{"compound": "tetragonal iridium oxide", "space_group": "P42/mnm", "system": "vacancy-mediated migration of Os, on Ir's site, paired with a vacancy of Ir", "method": "DFT (r2SCAN)", "remark": "this method missed its lab check", "activation energy of diffusion at a fixed vacancy concentration [eV]": 4.66}
{"compound": "RhSi", "space_group": "Pnma", "system": "Au migration by the vacancy mechanism, on Rh's site, paired with a vacancy of Rh, axes b < a < c", "method": "PBEsol on r²SCAN geometries", "remark": "the same calculation in r2SCAN missed its lab check; an upper bound", "activation energy of diffusion at a fixed vacancy concentration [eV]": 2.74}
{"compound": "MoN", "space_group": "Pnma", "system": "Rh migration by the vacancy mechanism, on Mo's site, paired with a vacancy of Mo, axes b < c < a", "method": "PBEsol on r²SCAN geometries", "remark": "the same calculation in r2SCAN missed its lab check; the perfect host can distort, which makes this less sure", "activation energy of diffusion at a fixed vacancy concentration [eV]": 2.72}
{"compound": "Ta2AlC", "space_group": "P63/mmc", "system": "Sc migration by the vacancy mechanism, starting from Sc on Al's site and a vacancy of Al, whose lowest pair has Sc moved to Ta's site", "method": "RPBE on r²SCAN geometries", "remark": "the same calculation in r2SCAN missed its lab check", "activation energy of diffusion at a fixed vacancy concentration [eV]": 0.99}